First-principles data

With r2SCAN, from the Fermi surface, we obtain for K1 Os1 Si1 in P4/nmm a mean plasma frequency in r2SCAN of 3.10 eV.